BeMoN2 in R3m was studied in r2SCAN, where its density equals 6.28 g/cm³, its energy above competing phases equals -76 meV/atom and its cohesive energy equals 5.66 eV/atom.